We ran HSE on a (100)-oriented ordered Cd$_{0.8}$Hg$_{0.2}$Te surface [I-4m2, #119] (4.6 Å thick film) and found that its ionization potential is 5.75 eV.
When the (001) surface of BiAsS3 [Pnma] (19.5 Å film) is calculated with r²SCAN, the ionization potential is 5.67 eV.
We ran r²SCAN on a (010)-oriented Zn$_3$SeTe$_2$ surface [Cc, #9] (6.3 Å thick film) and found that its ionization potential is 5.48 eV.
When a two-dimensional (2D) nanosheet of ordered MoS$_{1.5}$Te$_{0.5}$ [P2/m, #10] (2L) is calculated with SCAN+rVV10, the ionization potential is 4.60 eV.
When a (100)-oriented SrTcO$_3$ surface [C2/m, #12] (12.2 Å thick film) is calculated with HLE17, the ionization potential is 5.04 eV.
When a (110)-oriented dilithium metasilicate surface [Cmc2$_1$, #36] (9.3 Å thick film) is calculated with r²SCAN+D3(BJ), the ionization potential is 5.98 eV.
When the (110) facet of RhNaRb2F6 [Fm-3m] (thickness t = 6.0 Å) is calculated with LDA, the ionization potential is 4.73 eV.
We ran GGA-PBEsol on the (100) surface of Pb4SnS5 [C2/m] (12.0 Å film) and found that its ionization potential is 4.62 eV.
We ran r²SCAN on a (100)-oriented ordered PbSnS$_{1.5}$Te$_{0.5}$ surface [P-1, #2] (13.8 Å thick film) (remark: doubtful: the cells may differ in a second way, such as a distortion that only some of them made, so their differences needn't come from the stated change) and found that its ionization potential is 5.12 eV.
When a (100)-oriented ordered CuIn$_{0.5}$Al$_{0.5}$Te$_2$ surface [I-4, #82] (6.1 Å thick film) is calculated with GGA-PBEsol, the ionization potential is 4.81 eV.
We ran HSE on a (11-20)-oriented LiBa$_2$AgP$_2$ surface [P-6m2, #187] (6.7 Å thick film) and found that its ionization potential is 3.13 eV.
When a sheet of ZrSn2Se6 is calculated with HSEsol, the ionization potential is 6.76 eV.
When a (010)-oriented ScBi$_2$S$_4$Cl surface [C2/m, #12] (3.9 Å thick film) is calculated with r²SCAN+D3(BJ)-ATM, the ionization potential is 6.84 eV.
We ran r²SCAN+D3(BJ)-ATM on a two-dimensional (2D) nanosheet of strontium hydride iodide [P4/nmm, #129] (1 monolayer) and found that its ionization potential is 6.79 eV.
When a (11-20)-oriented KZnP surface [P6$_3$/mmc, #194] (6.1 Å thick film) is calculated with r²SCAN+rVV10, the ionization potential is 4.11 eV.
We ran TM on a sheet of HfSn3S4Se4 [Cm] (1 layer) and found that its ionization potential is 6.28 eV.